Compound, Space group, Theory, Density [g/cm³], Mean distance to the nearest neighbour [Å], Lattice constant a [Å], Lattice constant c [Å], Mean distance from the W site to its 3 nearest neighbours [Å], measured
W2N, I41/amd, PBEsol, 17.76, 2.097, 4.252, 7.899, 2.118, "W2N (cubic, Fm-3m): density 17.8 g/cm³ (298 K)"